Compound, Functional, Length of the newly formed Ti–N bond in the first product [Å], Mayer bond order of the new Ti-N bond in the first product, Hirshfeld charge q(Ti) in the first product [e], Length of the new hydrogen–chlorine bond in the second reaction product [Å], Mayer bond order between the newly bonded H and Cl atoms in the second product
gas-phase reaction Ti(CH3)Cl3 + N2H4 → Ti(NH2NH)(CH3)Cl2 + HCl, ωB97X-D3(BJ), 1.85, 1.39, 0.44, 1.28, 0.99